{"formula": "amorphous In-Ga-Zn-O (In:Ga:Zn = 3:1:2)", "case": "In atom (bonded to 5 O; 3.70 Å from the defect) at an O vacancy holding one H (charge +1; as H on metal; the missing O was bonded to 1 In, 1 Ga and 2 Zn; nearest metals Zn at 2.0 Å, Zn at 2.0 Å, In at 2.5 Å, Ga at 2.9 Å and Ga at 3.2 Å)", "xc": "LAK on r2SCAN geometries", "remark": "such values missed their lab check, which had only other elements; a learned potential made the glass", "quadrupole coupling C_Q of ¹¹⁵In [MHz]": 222}
{"formula": "OH-terminated amorphous WO₃ (4.1 groups/nm², a model for natively oxidized W) compared to OH-terminated amorphous HfO₂ (6.7 groups/nm²)", "case": "initial uptake of MoO2Cl2 after the inhibitor (dimethylamino)trimethylsilane (100 Pa; a layer with a one-molecule gap in each cell wherever it stays), partial pressure of the precursor: 10 Pa", "xc": "transition-state theory on r2SCAN+rVV10 (no better than guessing on published processes)", "remark": "this method missed its lab check on sticking probabilities; first steps on ideal surfaces, not a film's selectivity; one patch of a glass that a learned potential made; this approach missed its lab check on selectivity; uptake on oxidised W may be too low", "log10 of the uptake rate on oxidised W over that on HfO2 (250 °C)": -10.6}